Computed values

Within r²SCAN+rVV10, the (112) surface of Al$_2$Mg$_6$Sr (space group No. 123) is found to have a surface energy σ of 0.82 J m⁻².
Er$_2$Ba$_3$O$_5$I$_2$ (space group No. 139) was studied in r2SCAN meta-GGA, where its V/N equals 23.2 Å^3/atom.
The (10-10) surface of MnCu4In (space group P63mc) was studied in r2SCAN meta-GGA, where its H adsorption energy (r2SCAN) equals -0.28 eV, its ΔE_CH$_3$* (r2SCAN) equals 0.62 eV and its r2SCAN adsorption energy of H relative to that of CH$_3$ equals -0.89 eV.
InLaSrO$_4$ (space group No. 29) was studied in HSE06 hybrid DFT, where its computed E$_g$^dir equals 4.31 eV.